Calculated properties

compound	symmetry	system	method	result
tetragonal Li3BiS4	I4/mmm, #139	-	PET-MAD-S 1.6 (machine-learned potential)	elastic constant C44 16.43 GPa; Poisson's ratio (Hill average) 0.296; longitudinal speed of sound in a polycrystal 4.348 km/s; transverse speed of sound in a polycrystal 2.342 km/s; elastic Debye temperature 292.2 K
NbSn2S6	C2/m	on the lattice of VSn2S6	LDA	density of states within about 0.2 eV of the Fermi level 0.236 states/eV per atom
tetragonal KSbSe2	P4/mbm, #127	-	r²SCAN	density of states within about 0.2 eV of the Fermi level 0.677 states/eV per atom
trigonal InAl3SbAs3	P3m1, #156	-	PET-MAD-S 1.6 (machine-learned potential)	lowest optical phonon at the zone centre (negative if imaginary) 41.15 cm⁻¹
Ni6Al5Ge	Cmmm	-	PBEsol	formation energy -0.6 eV per atom
monoclinic IrSn	P2_1/c, #14	-	r²SCAN	formation energy -0.1 eV per atom
Sc2CrCu9	P4/mmm	on the lattice of Sc2CrNi9	PBEsol	net magnetic moment 0.4 μB per atom
hexagonal MnGa2Al6	P-62m, #189	-1% uniaxial deformation along [0001]	PBEsol	volume 16 Å³ per atom